DFT results

interstitial oxygen near the interface between amorphous Al₂O₃ and the underlying amorphous SiO₂, 5.5 Å into the amorphous SiO2 from interface 1, bonded to 2 Si at charge +1, bonded to 2 Si at charge -2 / TASK (remark: one site in one model; includes a wider rearrangement of the stack; the defect moves or rebonds away from this site; not converged with the cell's size; its depth differs with its charge; the same calculation in HSE06 missed its lab check) / (0/-2) charge transition level above the a-Al₂O₃ VBM: 0.51 eV
partially F-terminated AlN(0001) (three F to every four top Al atoms), surface Al atom (bonded to 3 N, and to Cl of the adsorbate; 1.9 Å below the adsorbate-free surface's top heavy atom) beside reacted SiH2Cl2 (split into ClH2Si (on Al and F) and Cl (on Al)), coverage 1.00 per nm² / PBEsol ΔSCF on r2SCAN+rVV10 geometries (remark: its lab check passed, but had no case like this; the slab has an unscreened polarization field; the slab's own field lowers the top's lines by roughly 0.55 eV against the substrate's; its calibration, in a metal, may not carry over; other products may be lower) / Al 2p3/2 BE (vs. E_vac of the adsorbate-free surface, one-point calibration to experiment): 80.34 eV
gaseous SiCl2(CH3)(N(CH3)2) / ωB97X-D3(BJ) / molecular dipole moment: 2.75 D
MgO [Fm-3m], Re on Mg's site, charge +2, 3 unpaired electrons, no free-carrier scattering, 1e20 defects/cm³ / HSE06 (partly with r2SCAN force constants) + T-matrix and Boltzmann transport (remark: the same calculation in r2SCAN missed its lab check on dopants that give free carriers; leaves out scattering by the defect's spin or reorientation) / κ_L (300 K, defect mass perturbation only): 42.3 W/(m K)
MnP-type NiSi (111) twin boundary with P in place of Ni, 0.88 solute atoms per nm² / LAK + Landauer transport (remark: the same calculation in r2SCAN missed its lab check on pure metals' clean boundaries; may not be converged) / excess specific resistance relative to the clean boundary: -0.16 fΩ m² / specific resistance: 1.47 fΩ m² / R̄: 47.1 % / G/A (Landauer): 0.3209 ×10¹⁵ S/m²
silicon (Si) [Fd3̄m], Si-site Ge impurity at the 90-degree Shockley partial dislocation, Burgers vector 1/6⟨112⟩, line along ⟨110⟩, glide plane (111), core structure: glide set, with the single-period reconstruction, one defect per 15.4 Å of line / r2SCAN / nearest-neighbor distance of Ge at the dislocation core, charge state 0: 2.41 angstrom / Löwdin charge on Ge at the dislocation core in charge state 0: -0.07 e / distance of the lowest-energy site from the dislocation core centre, charge state 0: 3.5 angstrom / percentage excess in Voronoi volume, in the pristine core, at its preferred site in charge state 0: 6.3 %
the gas-phase protolysis WHCl4 + H2 → WH2Cl3 + HCl / ωB97X-D3(BJ) (remark: a structure keeps a stray imaginary mode) / S(products) − S(reactants) at 298 K and 1 bar: 37.3 J/(mol K) / zero-point energy difference (products minus reactants): 5.0 kJ mol⁻¹
substitutional Pd on the Ti site in amorphous TiB₂, mean over sites / PBEsol on r2SCAN geometries (remark: not checked against measurements; a learned potential made the glass; some hops end in hardly any well; sites were chosen for an easy hop of the host's atom) / jump barrier into an adjacent titanium vacancy: 0.93 eV